DFT results

dissociation of adsorbed SiCl<sub>3</sub>OCH(CH<sub>3</sub>)<sub>2</sub> into adsorbed CH<sub>3</sub>CH(CH<sub>3</sub>)O and SiCl<sub>3</sub> on Si-terminated C49 TiSi<sub>2</sub>(021) (lattice parameters a < c < b) by optB88-vdW//rev-vdW-DF2 (remark: not checked against measurements) -> reaction energy (each species adsorbed separately) -0.90 eV
Hf5Rh2In4 (Pbam), r2SCAN structure, axes c < a < b by PBEsol + Boltzmann transport with a constant mean free path (remark: not checked against measurements) -> transverse orbital magnetoresistance Δρ/ρ (averaged over three axes, with field times mean free path at 100 T nm) 4.8 %, transverse orbital magnetoresistance Δρ/ρ (averaged over three axes, with field times mean free path at 1000 T nm) 120 %, longitudinal orbital magnetoresistance Δρ/ρ (averaged over three axes, with field times mean free path at 100 T nm) 1.7 %, longitudinal orbital magnetoresistance Δρ/ρ (averaged over three axes, with field times mean free path at 1000 T nm) 22 %